crystal & symmetry & system & functional & remark & result \\
\hline
rutile TiO2 with 1 Ti replaced by Ta and 1 O by N in a supercell of 8 formula units & - & lowest-energy configuration found, relaxed at zero stress, space group Cm, ideal rutile axes a ≤ b, single domain, clamped, 0 K & LDA & the same calculation in r2SCAN+rVV10 missed its lab check; undoped rutile TiO2 comes out much too soft & differential permittivity along c averaged over fields from −1 to +1 MV/cm 149; ΔPc at 1 MV/cm (E ∥ c, stiffer sense) 12.27 μC/cm²; dielectric energy density at 1 MV/cm along the stiffer of the ±c directions 5.83 J/cm³; electric polarisation induced by a 1 MV/cm field in the more polarisable sense of the c axis 14.02 μC/cm²; electrostatic energy density stored under a field of 1 MV/cm applied in the softer sense of the c axis 6.84 J/cm³ \\
Al(CH3)2Cl* → Al(CH3)Cl* + CH3* on Al-terminated γ-TiAl(110) & - & - & harmonic transition-state theory on rev-vdW-DF2 & this method missed its lab check on barriers & decadic logarithm of the forward rate coefficient in s⁻¹ at 200 °C 11.8; decadic logarithm of the forward rate coefficient in s⁻¹ at 300 °C 12.0; decadic logarithm of the forward rate coefficient in s⁻¹ at 400 °C 12.1; log10 of the backward rate constant in site⁻¹ s⁻¹ at 300 °C and unit coverages 10.7; log10 γ at 300 °C, γ = reaction probability per gas-surface collision 0.0 \\
isolated neutral C–Mg diatomic system & - & lowest state found, referenced to the free atoms & scalar-relativistic r²SCAN & not checked against measurements & interatomic potential at 1.3 Å 7.331 eV; interatomic potential at 1.4 Å 4.132 eV; interatomic potential at 1.5 Å 1.750 eV; interatomic potential at 1.6 Å 0.164 eV; interatomic potential at 1.8 Å -1.469 eV; interatomic potential at 2 Å -1.960 eV \\
an O vacancy in amorphous Ga-Zn oxide (Ga:Zn = 2:1) & - & 168-atom sample no. 4, Fermi level at the conduction band minimum, against ½O2 & r²SCAN & a learned potential made the glass; not checked against measurements & combined formation (lowest) and long-range migration energy, E_f + Eb, in the +2 charge state 4.56 eV \\
rutile TiO2 & - & (101) film at 0% biaxial strain, space group P42/mnm & LDA & not checked against measurements & strain energy E_strain relative to the zero-stress cell 0.0 meV per formula unit; average in-plane normal stress (positive in tension) 0.0 GPa \\
alpha-Ge & - & substitutional Pb dopant (Pb_Ge), zero net charge & PBEsol & the host's gap nearly or wholly closes in this functional & spring constant along the Pb–Ge axis for each of the 4 nearest Ge atoms 7.0 eV/Å² \\
a shorted capacitor of tetragonal (P4mm) BaTiO3 (001) between SrO-ended SrRuO3(001) electrodes & - & 17 cation planes thick, ending in TiO2, at -2% biaxial strain, cubic perovskite SrRuO3 strained to fit the film, abrupt single-domain model & r²SCAN+rVV10 & not checked against measurements; a band edge is near the Fermi level in r2SCAN+rVV10, so carriers may spill into the film & polarisation along the film normal at mid-thickness as a proportion of its bulk value 78 % \\
amorphous Al2O3 with 7.2 OH per 100 Å² of surface & - & reaction O-H* + MoO2Cl2 → O-MoO2Cl* + HCl at a full inhibitor layer of ethanol (bound by EtOH + OH* → C2H5O* + H2O; 5.4 per nm²), A = 1.11 nm², P = 10 Pa & transition-state theory on r²SCAN+rVV10 & not checked against measurements; one patch of a glass that a learned potential made; the slab has a lower form; with estimated vibrations & log10 of the attempt frequency for reaction from the adsorbed state in s⁻¹ at 400 °C 13.2; common logarithm of the forward reaction rate coefficient (per second, from the adsorbed state) at 400 °C 9.3 \\
bond scission in CCCC* to give CCC* and a carbon adatom on the Si-terminated IrSi(011) facet (axes ordered b < a < c) & - & - & harmonic transition-state theory on r²SCAN+rVV10//rev-vdW-DF2 & the same calculation in rev-vdW-DF2 missed its lab check on barriers; the barrier may be too low, as DFT didn't follow the whole path & decadic logarithm of the forward rate coefficient in s⁻¹ at 200 °C -7.2; decadic logarithm of the forward rate coefficient in s⁻¹ at 300 °C -3.8; decadic logarithm of the forward rate coefficient in s⁻¹ at 400 °C -1.4; log10 of the backward rate constant in site⁻¹ s⁻¹ at 300 °C and unit coverages 4.8 \\
ZrCl4 adsorbed on Si0.5Ge0.5(100) with OH on the Si and H on the Ge of each dimer, on alternate sides of the row & - & undissociated, 0.82 molecules/nm² & RPBE-D3//r²SCAN+rVV10 & not checked against measurements; one random arrangement of the alloy & energy of adsorption, negative when adsorption is favorable -1.01 eV \\
the gas-phase reaction Y(EtCp)3 + H2O → Y(EtCp)2(OH) + EtCpH & - & - & r²SCAN-D4//PBE0-D3(BJ) & not checked against measurements; the saddle lies below the separated products; the barrier from the reactants' complex may be much higher & enthalpy of activation at 298 K (one step, relative to separated reactants) -16.5 kJ/mol \\
clean Ru(0001) surface & - & Mo(C6H6)2 adsorbed, cell footprint 1.01 nm² & transition-state theory on optB88-vdW//r²SCAN+rVV10 & not checked against measurements; a structure isn't fully relaxed; crowded by its periodic images; the adsorbed molecule has a nearly broken bond & Arrhenius activation energy Ea,des for desorption of the intact molecule, T = 250 °C 3.82 eV; log10(k_des/s⁻¹) for molecular desorption at 150 °C -28.2; log10(k_des/s⁻¹) for molecular desorption at 250 °C -19.4; log10(k_des/s⁻¹) for molecular desorption at 350 °C -13.6; log10(k_des/s⁻¹) for molecular desorption at 450 °C -9.3 \\
gaseous NiCl2(PH3)⁺ & - & doublet, cation of: dichloro(phosphine)nickel & ωB97X-D3(BJ) & - & maximum Hirshfeld spin population on a single Cl atom 0.11; Hirshfeld ρ_spin(PH₃) -0.09 \\
amorphous HfSiO4 & - & reaction Si-O + H2 → Si-H + H-O of one molecule with one Si-O bond, at one 1.61 Å bond picked as typical, with the attacked Si bonded to 4 O, and the leaving O to 2 Si at an angle of 136° to the bond & transition-state theory on r²SCAN+rVV10 & not checked against measurements; a learned potential made the glass; the highest of 2 saddles; the attacked bond doesn't fully break; a higher saddle may lie on the way; no tunnelling or back reaction & log₁₀ A (pre-exponential factor A in s⁻¹, with zero-point correction, 25 °C) 11.0; log₁₀ A (pre-exponential factor A in s⁻¹, with zero-point correction, 400 °C) 10.9; log₁₀ A (pre-exponential factor A in s⁻¹, with zero-point correction, 900 °C) 10.8 \\
wurtzite GaN & P6_3mc & Be–O complex (Be_Ga–O_N), charge 0, C3v symmetry, local vibrational mode: the 3rd highest of 4, 2-fold degenerate, in a phonon gap & r²SCAN & its lab check passed, but had no case like this & Δω_harm (¹⁶O → ¹⁸O at the defect O) -4.1 1/cm \\
Ge dangling bond (backed by two Ge and one O) with added OH near the interface of HfO2 on Ge(001) & - & 0.3 Å above the lower Ge(001)/HfO2 interface, in the Ge, interface 2 & r²SCAN & one site in one model; the passivant also bonds to other atoms; this method missed its lab check & length of the O-H bond, charge 0 1.041 Å; O-H stretch harmonic vibrational frequency in the 0 charge state 2237 1/cm; harmonic ω(O-D) at charge state 0 1629 1/cm; O-D stretch frequency including anharmonicity, defect charge 0 1087 1/cm \\
graphite cut parallel to the (0001) plane & - & one impact of a neutral 30 eV Ar atom, incident along the normal, aimed at a point 0.1 Å from the highest C atom, on a line that passes 0.10 Å from C at the top and 1.36 Å from C at the top, slab at 0 K & r²SCAN molecular dynamics & not checked against measurements; one trajectory, not a mean & exit energy of the reflected Ar 5.76 eV; kinetic energy of reflected argon normalised to its impact energy (E/E0) 19.2 %; off-normal exit angle of the reflected Ar projectile 2 °; angle through which the reflected Ar projectile is deflected from its original direction 178 ° \\
La-doped β-Ga2O3 (C2/m, 4.17% of Ga sites substituted, 1.6×10²¹ cm⁻³) & - & neutral dopant in a periodic supercell, site coordinated by 6 O, undoped r2SCAN lattice parameters, Cs site symmetry, without SOC & TASK on r²SCAN geometries & not checked against measurements & change in VBM energy due to doping, with the host atom cores as reference -0.007 eV; spectral weight retained by the valence band edge 84 %; lanthanum character of the valence band edge 0.5 %; dopant-induced CB edge shift (host-core reference) 0.156 eV; Bloch spectral weight of the CB edge 91 %; La character of the CBM 0.5 % \\
fluorinated bixbyite Y2O3(111), with 3.1 F per nm² & - & reaction Y* + 3 F* + 2 CH4(g) → Y vacancy + YF(CH3)2(g) + 2 HF(g) at a top Y atom (originally bonded to 3 O and 3 F), 1.94 nm² cell & ωB97M-V//r²SCAN+rVV10 & r2SCAN+rVV10 missed its lab check on which materials etch & overall reaction energy per atom removed 14.43 eV \\
vacuum-separated ZrO2 (111) slab containing 5 cation layers and constructed from the monoclinic structure (space group P21/c) & - & each face with 4 extra O in peroxide form per 49 Å² surface cell & r²SCAN+rVV10 & the same calculation in HSE06 missed its lab check; the k-mesh can miss a band edge & ionization energy from the bulk VBM averaged over both surfaces 8.41 eV \\
a free-standing (011) film of 8 cation layers cut from polar orthorhombic (Pca21) Hf0.5Zr0.5O2 & - & polar axis c, Hf and Zr in alternate planes, with 1 × (O replaced by N on the positive face and O replaced by F on the negative face) per 37 Å² cell & r²SCAN+rVV10 & not checked against measurements & mean bond length of N bound to 4 cations (inside the film) 2.13 Å; mean Bader charge of N bound to 4 cations (inside the film) -1.62 e \\
polar orthorhombic (Pca21) Hf0.5Zr0.5O2 with Mg on 3.12% of the cation sites and compensating vacancies on 1.56% of the O sites & - & (111) film at 0% biaxial strain, one quasi-random Zr16Hf15MgO63 cell, lowest unconstrained path found for polarization reversal in 32 formula units & HSE06 on r²SCAN+rVV10 geometries & - & theoretical E_gap (at the transition state) 5.66 eV \\
Al3V & I4/mmm & stoichiometric, D0_22 structure & r²SCAN + transition-state theory with r²SCAN vibrations & this method missed its lab check on diffusion in compounds; uses lower magnetic states in which it wasn't relaxed; a lower path may exist & activation energy for net-transport (non-tracer) diffusion of whole formula units along the c axis at 300 °C 4.44 eV; log10 of the mass-transport (not tracer) diffusion coefficient of whole formula units in cm²/s at 100 °C along the c axis -58.8; log10 of the mass-transport (not tracer) diffusion coefficient of whole formula units in cm²/s at 300 °C along the c axis -37.9; log10 of the mass-transport (not tracer) diffusion coefficient of whole formula units in cm²/s at 400 °C along the c axis -32.1; pre-exponential factor of the net-transport (non-tracer) diffusion coefficient of whole formula units along the c axis 10 cm²/s; ΔV* of the net-transport diffusivity of whole formula units (not tracer), along c 1.75 atomic volumes \\
reaction of the F⁻ anion with the silicon nitride model compound Si(NHSiH3)(NH2)2-NHSiH3 to break the Si–N bond under aqueous conditions & - & associative attack at 1 molar etchant, with 3 more water molecules included explicitly & r²SCAN-D4/SMD//B3LYP-D4 & this method missed its lab check; the change with temperature is unreliable; ωB97M-V's Si-N barriers are far below those from measured etch rates & log₁₀(k_TST/s⁻¹) per bond (80 °C, [etchant] = 1 M) 0.3 \\